Computed values

RuCl4* → RuCl3* + Cl* over Al-terminated RuAl(100) in the presence of 6.5 CH3 per nm², 1.07 nm² surface supercell
functional: harmonic transition-state theory on RPBE//rev-vdW-DF2
remark: the layer rearranges into a higher form than its reference, and a lower one may exist; may be too fast, as any rise to the separated fragments isn't counted
log10 of the forward rate constant in s⁻¹ (200 °C): 10.8
log10 of the forward rate constant in s⁻¹ (300 °C): 11.2
log10 of the forward rate constant in s⁻¹ (400 °C): 11.4
log10 of the reaction probability per collision from the gas (300 °C, if the layer doesn't block it): -9.2